First-principles data

MgZnO2 (Pmc21) with Nb on 3.12% of the Zn sites (6.6×10²⁰ cm⁻³), ordered alloy, periodic array of neutral dopants, at the undoped r2SCAN lattice, no spin-orbit coupling by TASK on r2SCAN geometries (remark: not checked against measurements) => majority-channel Nb d-level centroid in the conduction band, E − E_VBM 5.46 eV, minimum energy of the spin-majority Nb d level in the CB, measured from the valence band maximum 5.23 eV, top of the Nb d level for majority spin inside the conduction band, VBM-referenced 6.17 eV, fractional occupation of the majority-spin Nb d level in the CB 0.0 %, Nb character of the majority spin Nb d-derived conduction-band level 61 %